- ZnCdSSe (space group Cm), +1% isotropic strain within the (001) plane: r2SCAN meta-GGA lattice parameter a 15.27 angstrom, length of lattice vector b 4.089 angstrom, c-axis lattice parameter 7.051 angstrom, ρ$_{calc}$ 4.952 g/cm³, average nearest-neighbor distance ⟨d$_{NN}$⟩ 2.431 angstrom, minimum first-shell distance around S 2.320 angstrom